Relaxed structures from a DFT study of a regular Hf-O bond near the interface of amorphous HfO2 on monolayer WSe2

They can include metastable forms and reference structures, such as a clean host or a free molecule. Learned potentials proposed many of the starting structures, and made any amorphous part.

A reaction's end (FH9Hf50O104Se32W16), relaxed in r2SCAN+rVV10:
212
Lattice="13.1978 0 0 0 11.4296 0 0 0 20.1295" pbc="T T T"
Se 8.665 0.675 1.535
Se 6.979 3.523 1.517
Se 10.327 3.521 1.538
Se 5.287 6.391 1.544
Se 8.65 6.413 1.506
Se 7.006 9.279 1.543
Se 2.017 0.663 1.615
Se 5.316 0.693 1.587
Se 11.959 0.678 1.582
Se 0.389 3.527 1.577
Se 3.647 3.498 1.595
Se 2.02 6.4 1.59
Se 11.963 6.385 1.562
Se 0.391 9.251 1.585
Se 3.646 9.291 1.602
Se 10.321 9.265 1.552
W 5.34 2.604 3.231
W 8.654 2.588 3.186
W 11.936 2.581 3.245
W 0.375 5.432 3.246
W 3.659 5.424 3.227
W 6.994 5.444 3.16
W 10.294 5.436 3.19
W 5.331 8.322 3.19
W 8.653 8.313 3.189
W 11.939 8.287 3.235
W 7.01 11.176 3.213
W 10.298 11.161 3.231
W 2.014 2.566 3.271
W 2.032 8.302 3.262
W 0.38 11.143 3.278
W 3.681 11.165 3.279
Se 7.025 3.562 4.836
Se 5.344 6.397 4.814
Se 8.633 6.401 4.823
Se 5.381 0.71 4.916
Se 8.649 0.702 4.882
Se 11.921 0.683 4.925
Se 0.363 3.542 4.927
Se 3.671 3.533 4.904
Se 10.27 3.551 4.878
Se 2.019 6.385 4.902
Se 11.91 6.381 4.903
Se 0.374 9.229 4.933
Se 3.709 9.239 4.918
Se 10.28 9.246 4.892
Se 6.998 9.253 4.859
Se 2.028 0.667 4.952
H 5.701 6.754 7.053
O 5.439 3.431 7.252
H 2.693 5.634 7.308
F 8.415 4.815 7.413
H 0.367 0.358 7.535
H 8.524 6.725 7.54
O 3.462 6.063 7.71
O 0.127 10.863 7.717
O 0.955 2.089 7.769
O 10.993 2.489 7.848
O 5.998 6.396 7.902
O 8.425 7.558 8.038
Hf 5.975 1.724 8.075
O 2.831 9.388 8.191
O 4.036 0.969 8.273
H 8.566 4.336 8.266
O 7.984 1.36 8.46
O 13.132 5.043 8.498
Hf 12.71 3.17 8.626
O 1.057 7.677 8.556
Hf 4.984 4.712 8.698
O 11.946 8.625 8.915
O 6.041 11.137 8.926
Hf 2.406 1.888 9.083
O 3.175 3.794 9.138
O 10.714 6.36 9.077
Hf 3.006 7.529 9.129
Hf 0.66 9.657 9.115
Hf 10.02 8.221 9.313
Hf 4.084 10.485 9.281
Hf 9.97 1.985 9.387
O 5.001 8.545 9.374
Hf 6.83 7.468 9.475
O 8.798 3.762 9.579
Hf 12.768 6.692 9.576
O 5.824 2.902 9.688
O 9.887 11.214 9.738
O 8.125 9.18 9.811
O 2.102 11.397 9.794
Hf 7.819 11.216 9.867
O 6.504 5.472 10.149
O 0.853 2.92 10.24
O 4.078 6.029 10.225
O 11.783 1.316 10.293
O 11.31 3.619 10.347
O 1.64 6.243 10.617
O 2.258 9.038 10.629
Hf 9.975 5.188 10.668
O 8.823 7.013 10.771
O 13.074 10.565 10.938
Hf 7.294 3.317 11.016
Hf 2.375 4.363 11.003
O 8.384 1.455 11.084
O 3.187 2.102 11.12
O 13.126 8.022 11.21
O 10.5 8.966 11.22
O 11.618 6.046 11.443
O 4.276 10.769 11.353
Hf 11.182 11.084 11.37
O 6.402 7.828 11.577
O 7.074 10.487 11.669
Hf 12.658 2.636 11.825
Hf 1.723 10.991 11.834
Hf 5.236 6.057 11.894
O 8.874 4.287 12.118
Hf 1.725 7.74 12.145
Hf 8.457 8.73 12.068
O 6.29 1.911 12.29
Hf 4.387 1.288 12.433
O 0.893 4.232 12.392
O 3.774 4.662 12.394
O 3.828 7.796 12.446
O 6.361 4.446 12.498
Hf 5.279 9.36 12.586
O 0.772 1.234 12.665
Hf 11.704 7.664 12.68
O 11.265 1.231 12.753
O 9.375 10.66 12.876
Hf 7.645 0.512 13.117
O 1.374 9.498 13.173
O 2.959 0.159 13.372
O 11.793 3.706 13.35
O 9.739 8.046 13.514
O 0.44 7.112 13.628
O 5.614 11.288 13.607
O 7.145 8.925 13.697
O 11.904 9.539 13.671
O 8.555 2.232 13.809
Hf 7.848 4.207 13.935
O 3.689 2.472 13.998
Hf 0.046 5.049 14.14
O 7.982 6.21 14.089
O 5.223 6.292 14.06
O 11.445 6.194 14.166
Hf 10.535 2.398 14.256
Hf 4.255 4.359 14.445
Hf 1.876 1.522 14.476
O 2.655 5.606 14.586
O 4.792 8.994 14.612
O 0.697 3.126 14.844
Hf 10.215 10.036 14.798
O 6.224 3.865 15.06
O 9.608 4.253 15.136
Hf 6.635 7.524 15.079
Hf 0.333 9.394 15.069
O 7.715 11.325 15.1
Hf 9.749 6.486 15.162
O 10.225 0.653 15.303
Hf 3.489 7.294 15.264
Hf 5.629 10.723 15.549
O 1.212 11.236 15.453
O 2.065 8.605 15.791
O 10.167 8.341 15.943
O 11.924 10.302 16.04
O 11.509 2.594 16.104
O 13.155 5.183 16.161
O 7.947 6.837 16.435
O 5.189 7.101 16.405
O 2.289 2.075 16.488
O 4.215 3.986 16.537
O 6.072 1.129 16.618
O 6.675 9.335 16.581
O 12.898 8.011 16.826
O 4.012 11.065 16.799
Hf 8.307 0.774 16.921
O 8.128 2.859 16.856
Hf 0.245 3.214 16.905
Hf 11.402 0.576 17.143
Hf 6.194 3.389 17.062
O 10.2 5.831 17.098
O 2.948 6.581 17.081
O 9.606 10.595 17.149
Hf 10.095 3.72 17.264
Hf 1.948 0.141 17.416
O 0.086 1.184 17.608
Hf 1.684 8.006 17.843
Hf 10.806 8.907 17.798
Hf 12.377 6.12 17.907
O 9.961 1.681 17.99
O 6.45 5.132 18.035
Hf 3.213 3.111 18.098
O 11.901 4.095 18.171
Hf 4.739 6.474 18.23
Hf 8.171 6.424 18.322
O 1.388 9.949 18.328
Hf 5.088 0.495 18.408
O 1.42 3.767 18.379
O 7.312 0.051 18.522
Hf 7.09 9.426 18.538
O 5.236 2.571 18.649
O 8.874 8.365 18.593
O 11.724 10.552 18.715
O 3.123 1.12 18.791
O 8.999 4.561 18.922
O 0.805 6.61 18.886
O 11.279 7.41 18.934
O 6.464 7.493 18.897
O 3.609 8.084 18.928
H 12.661 10.435 18.957
O 3.629 4.97 19.142
H 4.114 8.916 19.149
O 5.266 10.083 19.145
H 2.708 5.287 19.243
H 8.474 3.976 19.485

A reaction's end (FH9Hf50O104Se32W16), relaxed in r2SCAN+rVV10:
212
Lattice="13.1978 0 0 0 11.4296 0 0 0 20.1295" pbc="T T T"
Se 8.642 0.678 1.548
Se 6.961 3.525 1.529
Se 5.271 6.39 1.548
Se 8.632 6.411 1.53
Se 1.992 0.665 1.602
Se 5.299 0.696 1.582
Se 11.929 0.677 1.584
Se 0.362 3.525 1.574
Se 3.628 3.498 1.591
Se 10.302 3.521 1.554
Se 1.998 6.396 1.586
Se 11.936 6.383 1.569
Se 0.364 9.248 1.581
Se 3.627 9.287 1.593
Se 6.992 9.275 1.558
Se 10.294 9.262 1.565
W 5.316 2.605 3.233
W 8.63 2.588 3.203
W 0.352 5.429 3.245
W 3.637 5.421 3.225
W 6.969 5.442 3.175
W 10.276 5.434 3.208
W 5.305 8.321 3.193
W 8.634 8.31 3.213
W 11.919 8.285 3.241
W 6.984 11.179 3.218
W 10.275 11.16 3.242
W 1.992 2.566 3.264
W 11.915 2.578 3.251
W 2.011 8.303 3.255
W 0.358 11.143 3.272
W 3.656 11.164 3.266
Se 5.314 6.398 4.817
Se 8.61 6.386 4.848
Se 2.007 0.666 4.943
Se 5.341 0.71 4.904
Se 8.622 0.699 4.894
Se 11.906 0.679 4.929
Se 0.347 3.541 4.926
Se 3.645 3.531 4.904
Se 10.253 3.545 4.892
Se 6.995 3.561 4.854
Se 1.994 6.385 4.893
Se 11.898 6.381 4.912
Se 0.358 9.232 4.93
Se 3.681 9.245 4.914
Se 10.267 9.248 4.906
Se 6.965 9.257 4.866
H 5.835 6.731 7.023
H 2.793 5.77 7.14
O 5.378 3.423 7.287
H 8.489 7.092 7.298
H 6.467 10.366 7.342
H 0.354 0.391 7.511
O 0.897 2.099 7.738
O 3.513 6.163 7.652
O 0.137 10.891 7.701
O 10.921 2.455 7.907
O 6.139 6.365 7.867
O 8.397 7.784 7.97
O 3.936 0.946 8.139
O 6.222 10.881 8.126
Hf 5.748 1.759 8.232
O 2.86 9.437 8.199
F 7.881 1.415 8.37
O 13.033 5.048 8.477
O 1.027 7.702 8.51
Hf 12.655 3.167 8.615
Hf 4.962 4.8 8.698
O 11.928 8.684 8.909
O 10.666 6.431 9.009
Hf 2.35 1.908 9.052
O 3.129 3.826 9.066
Hf 2.971 7.579 9.09
Hf 0.643 9.684 9.106
Hf 10.002 8.295 9.3
O 5.064 8.61 9.332
Hf 4.163 10.518 9.268
Hf 9.991 2.048 9.547
Hf 12.732 6.715 9.545
Hf 6.846 7.513 9.479
O 8.757 3.76 9.598
O 5.751 3.146 9.729
O 8.082 9.249 9.836
O 9.758 11.31 9.831
O 2.15 11.408 9.793
Hf 7.617 11.232 9.914
O 5.688 0.639 10.099
O 0.824 2.92 10.204
O 6.501 5.572 10.19
O 4.079 6.118 10.168
O 11.801 1.316 10.316
O 11.265 3.614 10.373
Hf 9.898 5.215 10.566
O 1.615 6.223 10.562
O 2.207 8.993 10.596
O 8.79 7.071 10.702
O 13.079 10.565 10.916
O 8.283 1.527 10.987
Hf 7.259 3.396 11.032
Hf 2.376 4.346 10.974
O 3.203 2.176 11.057
O 13.109 8.005 11.196
O 10.486 8.993 11.209
O 11.554 6.063 11.374
O 4.15 10.568 11.381
Hf 11.179 11.07 11.38
O 6.394 7.882 11.588
O 7.112 10.489 11.729
Hf 12.7 2.606 11.839
Hf 1.776 10.942 11.817
Hf 5.223 6.113 11.882
O 8.829 4.396 12.093
Hf 1.724 7.685 12.106
Hf 8.461 8.764 12.088
Hf 4.523 1.204 12.161
O 3.754 4.743 12.343
O 0.905 4.209 12.369
O 6.347 2.023 12.451
O 3.811 7.781 12.463
O 0.821 1.222 12.632
O 6.31 4.512 12.561
Hf 5.257 9.332 12.642
Hf 11.707 7.627 12.664
O 11.307 1.199 12.772
O 9.401 10.676 12.901
Hf 7.659 0.549 13.156
O 1.411 9.463 13.156
O 3.039 0.206 13.256
O 11.815 3.691 13.341
O 9.76 8.042 13.503
O 0.461 7.046 13.578
O 11.942 9.515 13.641
O 5.626 11.285 13.579
O 7.171 8.925 13.734
O 8.65 2.249 13.756
O 3.785 2.472 13.855
Hf 7.893 4.211 13.928
Hf 0.068 5.021 14.131
O 8.017 6.209 14.121
O 5.256 6.338 14.06
O 11.461 6.169 14.15
Hf 10.59 2.383 14.275
Hf 1.999 1.556 14.394
Hf 4.371 4.311 14.358
O 2.738 5.526 14.6
O 4.793 8.998 14.644
O 0.736 3.105 14.812
Hf 10.282 10.031 14.791
Hf 0.401 9.432 15.022
O 6.309 3.869 15.084
O 9.641 4.238 15.147
Hf 6.669 7.521 15.102
O 7.717 11.369 15.108
Hf 9.785 6.479 15.174
O 10.23 0.647 15.329
Hf 3.521 7.227 15.264
O 1.326 11.236 15.382
Hf 5.658 10.737 15.536
O 2.052 8.526 15.761
O 10.218 8.341 15.937
O 11.998 10.339 15.987
O 11.551 2.578 16.115
O 13.18 5.17 16.151
O 2.353 2.073 16.434
O 5.222 7.09 16.424
O 4.287 3.953 16.495
O 7.99 6.844 16.459
O 6.109 1.125 16.644
O 6.706 9.351 16.583
O 4.056 11.059 16.792
Hf 8.358 0.76 16.946
O 8.179 2.835 16.882
Hf 0.296 3.196 16.871
O 12.878 8.007 16.875
Hf 6.243 3.386 17.076
O 10.246 5.816 17.099
O 2.977 6.558 17.096
Hf 11.447 0.559 17.151
O 9.669 10.576 17.166
Hf 10.137 3.707 17.275
Hf 2.002 0.142 17.362
O 0.144 1.169 17.57
Hf 1.701 7.989 17.826
Hf 10.862 8.872 17.804
Hf 12.405 6.097 17.919
O 10.015 1.665 18.013
Hf 3.265 3.107 18.05
O 6.489 5.129 18.058
O 11.946 4.072 18.173
Hf 4.771 6.472 18.244
O 1.469 3.756 18.342
Hf 8.206 6.424 18.339
O 1.425 9.947 18.27
Hf 5.122 0.494 18.41
O 7.36 0.039 18.546
Hf 7.119 9.419 18.536
O 8.905 8.362 18.608
O 5.27 2.57 18.661
O 11.816 10.512 18.691
O 3.155 1.121 18.759
O 9.042 4.558 18.934
O 0.835 6.598 18.892
O 6.495 7.489 18.919
O 3.627 8.082 18.927
H 12.769 10.386 18.87
O 11.284 7.366 18.959
O 3.666 4.951 19.134
H 4.13 8.916 19.142
H 2.74 5.261 19.213
O 5.296 10.082 19.152
H 8.507 3.969 19.481

A reaction's end (FH9Hf50O104Se32W16), relaxed in HSE06+D3(BJ):
212
Lattice="13.1978 0 0 0 11.4296 0 0 0 20.1295" pbc="T T T"
Se 8.646 0.686 1.541
Se 6.96 3.534 1.528
Se 10.31 3.53 1.544
Se 8.63 6.421 1.519
Se 2 0.674 1.621
Se 5.295 0.705 1.598
Se 11.942 0.688 1.587
Se 0.373 3.536 1.582
Se 3.631 3.513 1.605
Se 2.003 6.409 1.599
Se 5.267 6.399 1.561
Se 11.942 6.398 1.562
Se 0.375 9.262 1.593
Se 3.624 9.297 1.612
Se 6.982 9.286 1.558
Se 10.3 9.274 1.562
W 5.321 2.615 3.225
W 8.635 2.598 3.178
W 11.919 2.59 3.235
W 0.356 5.443 3.235
W 3.641 5.434 3.227
W 10.275 5.447 3.181
W 6.974 5.454 3.159
W 5.309 8.33 3.19
W 8.633 8.322 3.182
W 11.921 8.297 3.225
W 6.991 11.187 3.204
W 10.279 11.172 3.221
W 1.999 2.578 3.263
W 2.013 8.31 3.258
W 0.363 11.154 3.269
W 3.661 11.173 3.272
Se 7.007 3.57 4.819
Se 5.328 6.408 4.803
Se 8.616 6.41 4.804
Se 6.979 9.265 4.838
Se 2.009 0.678 4.928
Se 5.361 0.719 4.889
Se 8.63 0.713 4.859
Se 11.903 0.692 4.901
Se 3.655 3.541 4.887
Se 0.347 3.552 4.902
Se 10.254 3.56 4.854
Se 1.998 6.391 4.884
Se 11.891 6.391 4.878
Se 0.353 9.24 4.909
Se 3.687 9.25 4.9
Se 10.262 9.257 4.867
H 5.745 6.73 7.049
O 5.439 3.427 7.258
H 2.733 5.656 7.264
F 8.465 4.816 7.403
H 0.387 0.339 7.538
H 8.54 6.745 7.548
O 3.484 6.068 7.701
O 0.156 10.844 7.707
O 0.969 2.078 7.77
O 10.99 2.502 7.833
O 6.026 6.39 7.905
Hf 5.976 1.73 8.086
O 8.44 7.568 8.052
O 2.84 9.382 8.201
O 4.045 0.963 8.283
H 8.591 4.348 8.253
O 7.983 1.358 8.458
O 13.123 5.027 8.502
Hf 12.714 3.151 8.613
O 1.068 7.666 8.56
Hf 4.992 4.716 8.701
O 11.957 8.609 8.924
O 6.049 11.145 8.935
Hf 2.416 1.884 9.088
O 3.187 3.791 9.141
O 10.724 6.353 9.091
Hf 3.019 7.524 9.122
Hf 0.673 9.641 9.11
Hf 10.033 8.207 9.334
Hf 4.093 10.483 9.288
Hf 9.969 1.998 9.367
O 5.014 8.544 9.365
Hf 6.837 7.479 9.483
O 8.8 3.767 9.585
Hf 12.783 6.676 9.579
O 5.842 2.917 9.688
O 9.886 11.233 9.725
O 8.145 9.184 9.827
O 2.125 11.392 9.816
Hf 7.824 11.222 9.872
O 11.81 1.317 10.231
O 0.865 2.916 10.227
O 6.506 5.492 10.163
O 4.092 6.039 10.219
O 11.306 3.607 10.341
O 1.652 6.221 10.618
O 2.269 9.022 10.631
Hf 9.986 5.181 10.675
O 8.855 7.024 10.79
O 13.075 10.555 10.925
Hf 7.303 3.312 11.029
Hf 2.389 4.342 11.008
O 8.382 1.457 11.078
O 3.208 2.122 11.119
O 13.143 8.004 11.214
O 10.52 8.982 11.236
Hf 11.191 11.105 11.325
O 11.628 6.038 11.444
O 4.307 10.761 11.353
O 6.418 7.838 11.581
O 7.099 10.489 11.683
Hf 12.669 2.62 11.799
Hf 1.711 10.953 11.847
Hf 5.249 6.064 11.896
O 8.869 4.293 12.12
Hf 1.745 7.715 12.142
Hf 8.487 8.752 12.084
O 6.299 1.903 12.303
Hf 4.391 1.279 12.431
O 0.905 4.189 12.391
O 3.793 4.672 12.389
O 6.368 4.445 12.51
O 3.851 7.795 12.466
Hf 5.308 9.364 12.594
O 0.764 1.205 12.655
O 11.258 1.249 12.678
Hf 11.733 7.648 12.686
O 9.385 10.649 12.899
Hf 7.654 0.51 13.139
O 1.396 9.455 13.18
O 11.781 3.691 13.314
O 2.955 0.159 13.354
O 0.458 7.034 13.584
O 9.769 8.069 13.551
O 5.614 11.283 13.61
O 7.181 8.933 13.704
O 11.97 9.478 13.735
O 8.584 2.233 13.807
Hf 7.861 4.205 13.943
O 3.686 2.466 13.99
Hf 0.02 5.011 14.112
O 8.003 6.203 14.125
O 5.263 6.295 14.063
Hf 10.556 2.377 14.237
O 11.439 6.184 14.165
Hf 4.281 4.349 14.43
Hf 1.867 1.516 14.465
O 2.718 5.603 14.59
O 4.851 8.992 14.616
O 0.654 3.081 14.831
Hf 10.288 9.97 14.797
O 6.24 3.85 15.069
Hf 6.651 7.538 15.08
Hf 0.382 9.348 15.128
O 7.667 11.419 15.132
O 10.404 0.581 15.184
O 9.611 4.243 15.152
Hf 9.76 6.476 15.19
Hf 3.538 7.298 15.249
O 1.209 11.241 15.454
Hf 5.616 10.752 15.566
O 2.191 8.664 15.781
O 10.213 8.304 16.004
O 11.477 2.589 16.111
O 13.147 5.138 16.122
O 11.95 10.202 16.144
O 5.216 7.114 16.413
O 2.271 2.078 16.478
O 4.221 3.976 16.531
O 7.956 6.902 16.457
O 6.646 9.392 16.628
O 6.051 1.144 16.681
O 13.118 7.883 16.677
O 4.008 11.095 16.815
O 8.107 2.86 16.894
Hf 0.219 3.204 16.9
Hf 8.243 0.779 16.996
O 9.558 10.627 17.049
Hf 11.392 0.564 17.086
Hf 6.174 3.381 17.07
O 10.152 5.818 17.126
O 2.978 6.577 17.064
Hf 10.085 3.716 17.279
Hf 1.921 0.144 17.411
O 0.06 1.173 17.593
Hf 12.415 6.161 17.831
Hf 1.721 7.996 17.821
Hf 10.632 8.971 17.875
O 9.942 1.652 17.957
O 6.453 5.137 18.025
Hf 3.188 3.116 18.083
O 11.897 4.126 18.14
Hf 4.727 6.456 18.222
Hf 8.138 6.412 18.325
O 1.379 9.934 18.285
Hf 5.045 0.512 18.443
O 1.398 3.758 18.367
O 7.28 0.038 18.588
Hf 6.988 9.417 18.595
O 5.201 2.584 18.664
O 8.811 8.395 18.667
O 3.09 1.134 18.792
O 11.34 7.478 18.848
O 11.591 10.611 18.756
O 8.977 4.564 18.946
O 0.806 6.612 18.86
O 6.436 7.47 18.925
O 3.619 8.05 18.954
H 12.512 10.475 19.02
O 3.606 4.964 19.142
H 2.692 5.284 19.244
H 4.103 8.885 19.18
O 5.199 10.095 19.186
H 8.456 3.988 19.514

A reaction's end (FH9Hf50O104Se32W16), relaxed in HSE06+D3(BJ):
212
Lattice="13.1978 0 0 0 11.4296 0 0 0 20.1295" pbc="T T T"
Se 6.968 3.541 1.541
Se 8.637 6.423 1.547
Se 2 0.679 1.606
Se 5.304 0.71 1.592
Se 8.647 0.693 1.554
Se 11.936 0.69 1.587
Se 0.37 3.539 1.58
Se 3.637 3.517 1.599
Se 10.307 3.536 1.563
Se 2.006 6.409 1.596
Se 5.278 6.403 1.564
Se 11.942 6.397 1.578
Se 0.374 9.261 1.59
Se 3.634 9.298 1.601
Se 6.997 9.286 1.571
Se 10.298 9.274 1.574
W 5.322 2.619 3.227
W 8.634 2.602 3.197
W 11.923 2.591 3.241
W 0.359 5.443 3.239
W 3.646 5.436 3.224
W 10.283 5.447 3.204
W 6.975 5.455 3.176
W 5.311 8.335 3.192
W 8.639 8.322 3.21
W 11.926 8.3 3.234
W 6.99 11.192 3.211
W 10.28 11.174 3.232
W 2.001 2.581 3.254
W 2.019 8.316 3.251
W 0.366 11.158 3.26
W 3.661 11.177 3.257
Se 6.999 3.571 4.84
Se 5.322 6.415 4.806
Se 8.619 6.399 4.833
Se 6.971 9.273 4.847
Se 2.013 0.681 4.917
Se 5.345 0.722 4.877
Se 8.629 0.712 4.871
Se 11.913 0.692 4.903
Se 3.652 3.543 4.883
Se 0.356 3.552 4.901
Se 10.261 3.556 4.872
Se 2.001 6.397 4.875
Se 11.906 6.395 4.891
Se 0.365 9.248 4.907
Se 3.685 9.26 4.894
Se 10.274 9.263 4.883
H 5.851 6.692 7.024
H 2.82 5.811 7.083
O 5.352 3.426 7.291
H 8.475 7.093 7.305
H 6.454 10.389 7.32
H 0.344 0.379 7.518
O 0.893 2.107 7.748
O 3.51 6.165 7.652
O 0.132 10.882 7.701
O 10.919 2.452 7.915
O 6.143 6.345 7.876
O 8.384 7.779 7.975
O 3.924 0.953 8.144
O 6.216 10.899 8.103
Hf 5.737 1.763 8.222
O 2.85 9.442 8.204
F 7.871 1.411 8.357
O 13.014 5.048 8.479
O 1.02 7.697 8.527
Hf 12.647 3.171 8.615
Hf 4.946 4.797 8.71
O 11.914 8.667 8.913
O 10.65 6.425 9.01
Hf 2.342 1.909 9.059
O 3.116 3.835 9.105
Hf 2.974 7.59 9.075
Hf 0.632 9.675 9.107
Hf 9.984 8.284 9.305
O 5.072 8.641 9.307
Hf 4.159 10.528 9.267
Hf 9.977 2.047 9.546
Hf 12.716 6.712 9.545
Hf 6.824 7.512 9.484
O 8.746 3.752 9.606
O 5.75 3.141 9.719
O 8.07 9.244 9.836
O 9.742 11.31 9.834
O 2.145 11.409 9.802
Hf 7.607 11.231 9.909
O 5.681 0.629 10.082
O 4.125 6.194 10.145
O 0.8 2.904 10.211
O 6.499 5.557 10.211
O 11.769 1.308 10.337
O 11.249 3.607 10.372
Hf 9.883 5.21 10.561
O 1.632 6.2 10.582
O 2.196 8.987 10.599
O 8.781 7.075 10.702
O 13.065 10.56 10.912
O 8.266 1.525 10.975
Hf 7.241 3.393 11.038
Hf 2.34 4.311 11.007
O 3.187 2.169 11.063
O 13.103 7.987 11.197
O 10.474 8.993 11.212
O 11.533 6.064 11.365
O 4.151 10.565 11.382
Hf 11.161 11.063 11.382
O 6.379 7.888 11.581
O 7.116 10.491 11.731
Hf 12.675 2.577 11.847
Hf 1.759 10.93 11.817
Hf 5.219 6.117 11.887
O 8.798 4.407 12.085
Hf 1.721 7.669 12.098
Hf 8.458 8.768 12.092
Hf 4.507 1.193 12.167
O 3.748 4.757 12.327
O 6.334 2.005 12.442
O 0.877 4.168 12.389
O 3.803 7.782 12.487
O 0.805 1.204 12.639
O 6.282 4.494 12.585
Hf 11.704 7.612 12.666
Hf 5.252 9.328 12.652
O 11.302 1.174 12.791
O 9.396 10.667 12.913
O 3.021 0.206 13.247
Hf 7.648 0.544 13.158
O 1.4 9.447 13.158
O 11.78 3.666 13.335
O 0.457 6.979 13.54
O 9.759 8.051 13.515
O 5.613 11.277 13.581
O 8.643 2.249 13.738
O 7.162 8.917 13.725
O 11.954 9.481 13.655
O 3.774 2.471 13.843
Hf 7.898 4.216 13.928
Hf 0.016 4.992 14.13
O 8.022 6.207 14.142
O 11.44 6.16 14.144
O 5.275 6.348 14.059
Hf 10.571 2.362 14.288
Hf 4.408 4.3 14.341
Hf 1.99 1.564 14.388
O 2.804 5.507 14.623
O 4.803 8.996 14.657
O 0.705 3.087 14.822
Hf 10.303 10.011 14.792
Hf 0.418 9.451 15.022
O 6.331 3.86 15.096
Hf 6.67 7.529 15.111
O 7.691 11.382 15.109
O 9.631 4.223 15.153
Hf 9.779 6.476 15.192
O 10.207 0.631 15.341
Hf 3.536 7.22 15.266
O 1.346 11.238 15.383
Hf 5.655 10.741 15.545
O 2.034 8.496 15.753
O 10.241 8.331 15.948
O 12.009 10.358 15.966
O 11.531 2.562 16.126
O 13.155 5.157 16.147
O 2.347 2.068 16.428
O 5.23 7.081 16.428
O 4.309 3.919 16.485
O 7.998 6.872 16.467
O 6.698 9.363 16.596
O 6.116 1.116 16.667
O 4.062 11.068 16.805
O 8.181 2.815 16.9
Hf 0.281 3.189 16.88
O 12.87 8 16.904
Hf 8.357 0.744 16.953
Hf 6.25 3.382 17.086
O 10.223 5.795 17.105
O 2.99 6.574 17.105
Hf 11.441 0.543 17.157
O 9.68 10.563 17.171
Hf 10.129 3.689 17.295
Hf 2.005 0.152 17.365
O 0.139 1.165 17.567
Hf 1.695 7.986 17.827
Hf 10.846 8.856 17.826
Hf 12.403 6.095 17.926
O 10.012 1.647 18.021
Hf 3.269 3.106 18.037
O 6.492 5.133 18.051
O 11.94 4.066 18.175
O 1.424 9.946 18.249
O 1.474 3.752 18.327
Hf 8.203 6.421 18.342
Hf 4.771 6.478 18.251
Hf 5.127 0.493 18.423
O 7.366 0.022 18.556
O 8.893 8.361 18.628
Hf 7.103 9.413 18.553
O 5.268 2.567 18.663
O 11.834 10.489 18.683
O 3.158 1.128 18.755
H 12.789 10.357 18.824
O 9.031 4.556 18.949
O 0.831 6.595 18.891
O 6.495 7.479 18.934
O 3.623 8.08 18.942
O 11.261 7.337 18.962
O 3.672 4.945 19.127
H 2.749 5.25 19.206
H 4.121 8.909 19.157
O 5.295 10.085 19.17
H 8.504 3.98 19.511
